PBEsol predicts that AuCs (space group Pm-3m, cubic) has a mass per unit volume of 7.562 g/cm³, an average distance from each atom to its closest neighbor of 3.610 Å, an a of 4.169 Å and a mean bond length between the Cs site and its 8 nearest neighbours of 3.610 Å. In experiments on AuCs (Pm-3m), the density is 7.065 g/cm³ (CsCl type) and a = 4.263 Å (CsCl type).
rev-vdW-DF2 gives NbWSe2Te2 (space group P3m1, trigonal) a mass per unit volume of 8.049 g/cm³, an average distance from each atom to its closest neighbor of 2.644 Å, an a of 3.485 Å, a c of 13.53 Å and a mean bond length between the Nb site and its 6 nearest neighbours of 2.694 Å.